Computed values

With binary-encounter-Bethe (BEB) theory on G0W0 levels//ωB97X-D3(BJ), we obtain for gaseous SiMe3(NHtBu) (name: (tert-butylamino)trimethylsilane) (remark: not checked against measurements) a σ$_{ion}$ (total, electron impact, 10 eV) of 0.217 Å², a σ$_{ion}$ (total, electron impact, 12 eV) of 0.850 Å², a σ$_{ion}$ (total, electron impact, 15 eV) of 3.49 Å², a σ$_{ion}$ (total, electron impact, 20 eV) of 9.97 Å², a σ$_{ion}$ (total, electron impact, 30 eV) of 19.1 Å² and a σ$_{ion}$ (total, electron impact, 50 eV) of 26.3 Å².
With binary-encounter-Bethe (BEB) theory on G0W0 levels//ωB97X-D3(BJ), we obtain for gaseous AlCl2(dmp) (name: dichloro(3-dimethylaminopropyl)aluminium) (remark: not checked against measurements) a σ$_{ion}$ (total, electron impact, 10 eV) of 0.0339 Å², a σ$_{ion}$ (total, electron impact, 12 eV) of 0.713 Å², a σ$_{ion}$ (total, electron impact, 15 eV) of 3.70 Å², a σ$_{ion}$ (total, electron impact, 20 eV) of 9.68 Å², a σ$_{ion}$ (total, electron impact, 30 eV) of 18.2 Å² and a σ$_{ion}$ (total, electron impact, 50 eV) of 25.0 Å².
Calculations on gaseous MoCl2(CO)3 (name: tricarbonyldichloromolybdenum) with binary-encounter-Bethe (BEB) theory on G0W0 levels//ωB97X-D3(BJ) (remark: not checked against measurements; a ground state's spin is unsure) yield a σ$_{ion}$ (total, electron impact, 10 eV) of 0.286 Å², a σ$_{ion}$ (total, electron impact, 12 eV) of 0.922 Å², a σ$_{ion}$ (total, electron impact, 15 eV) of 3.14 Å², a σ$_{ion}$ (total, electron impact, 20 eV) of 7.31 Å², a σ$_{ion}$ (total, electron impact, 30 eV) of 13.8 Å² and a σ$_{ion}$ (total, electron impact, 50 eV) of 19.3 Å².
Calculations on gaseous WFCl4 (name: tetrachlorofluorotungsten) with binary-encounter-Bethe (BEB) theory on G0W0 levels//ωB97X-D3(BJ) (remark: not checked against measurements) yield a σ$_{ion}$ (total, electron impact, 10 eV) of 0.0697 Å², a σ$_{ion}$ (total, electron impact, 12 eV) of 0.319 Å², a σ$_{ion}$ (total, electron impact, 15 eV) of 2.38 Å², a σ$_{ion}$ (total, electron impact, 20 eV) of 6.95 Å², a σ$_{ion}$ (total, electron impact, 30 eV) of 13.1 Å² and a σ$_{ion}$ (total, electron impact, 50 eV) of 18.0 Å².
With binary-encounter-Bethe (BEB) theory on G0W0 levels//ωB97X-D3(BJ), we obtain for gaseous SiCl4(PMe3) (name: tetrachloro(trimethylphosphine)silicon) (remark: not checked against measurements) a σ$_{ion}$ (total, electron impact, 10 eV) of 0.0436 Å², a σ$_{ion}$ (total, electron impact, 12 eV) of 0.939 Å², a σ$_{ion}$ (total, electron impact, 15 eV) of 4.48 Å², a σ$_{ion}$ (total, electron impact, 20 eV) of 11.7 Å², a σ$_{ion}$ (total, electron impact, 30 eV) of 21.7 Å² and a σ$_{ion}$ (total, electron impact, 50 eV) of 29.1 Å².
Calculations on gaseous IrCl(CO)3 (name: tricarbonylchloroiridium) with binary-encounter-Bethe (BEB) theory on G0W0 levels//ωB97X-D3(BJ) (remark: not checked against measurements) yield a σ$_{ion}$ (total, electron impact, 10 eV) of 0.185 Å², a σ$_{ion}$ (total, electron impact, 12 eV) of 1.14 Å², a σ$_{ion}$ (total, electron impact, 15 eV) of 3.18 Å², a σ$_{ion}$ (total, electron impact, 20 eV) of 6.62 Å², a σ$_{ion}$ (total, electron impact, 30 eV) of 12.3 Å² and a σ$_{ion}$ (total, electron impact, 50 eV) of 17.2 Å².
Calculations on gaseous nPrSH (name: 1-propanethiol) with binary-encounter-Bethe (BEB) theory on G0W0 levels//ωB97X-D3(BJ) (remark: not checked against measurements) yield a σ$_{ion}$ (total, electron impact, 10 eV) of 0.139 Å², a σ$_{ion}$ (total, electron impact, 12 eV) of 0.586 Å², a σ$_{ion}$ (total, electron impact, 15 eV) of 2.01 Å², a σ$_{ion}$ (total, electron impact, 20 eV) of 5.05 Å², a σ$_{ion}$ (total, electron impact, 30 eV) of 9.38 Å² and a σ$_{ion}$ (total, electron impact, 50 eV) of 12.6 Å².
Calculations on gaseous SnCl2(NH2) (name: amidodichlorotin) with binary-encounter-Bethe (BEB) theory on G0W0 levels//ωB97X-D3(BJ) (remark: not checked against measurements) yield a σ$_{ion}$ (total, electron impact, 10 eV) of 0.0895 Å², a σ$_{ion}$ (total, electron impact, 12 eV) of 0.485 Å², a σ$_{ion}$ (total, electron impact, 15 eV) of 2.52 Å², a σ$_{ion}$ (total, electron impact, 20 eV) of 5.89 Å², a σ$_{ion}$ (total, electron impact, 30 eV) of 10.2 Å² and a σ$_{ion}$ (total, electron impact, 50 eV) of 13.3 Å².